Calculated properties

monoclinic ZrO2 (P21/c), tantalum–chlorine complex (Ta_Zr–Cl_O), charge 0, spin 1, on the O site with 3 Zr at a mean 2.09 Å, about C1 symmetry, nucleus: Cl with 1 Ta at 2.36 Å, 2 Zr at 2.44 to 2.61 Å and 3 O at 2.65 to 2.71 Å, part of the defect, 2.36 Å from the atom with the most spin by HSE06 (remark: the isotropic part lacks core polarization; in a test radical the isotropic part was over 25% off the all-electron value) -> ³⁵Cl HFC tensor principal component (smallest in magnitude) -2.09 MHz, principal component of A(³⁵Cl) with the second-largest magnitude -2.83 MHz, largest-magnitude principal value of the ³⁵Cl hyperfine tensor -5.29 MHz